Simulation summary

Te2Se [R3m], sheet, 2 layers / vdW-DF-C09 (remark: doubtful) / ionisation energy 5.88 eV